When bis(2,4-dimethylpentadienyl)ruthenium adsorbed on a full inhibitor layer of bis(dimethylamino)dimethylsilane (bound by SiMe2(NMe2)2 → SiC6H17N2* + ½ H2; 1.9 per nm²), less one molecule per cell, on clean ruthenium (0001) surface (lateral cell area: 1.57 nm²) is calculated with r2SCAN+rVV10, the shortest distance from the molecule's C to the surface's Ru is 2.10 Å, the shortest distance from the molecule's Ru to the surface's Ru is 2.54 Å, the height of the precursor's Ru above the undisturbed layer's top heavy atom is -2.5 Å and the net Bader charge of the adsorbed molecule is -1.00 e.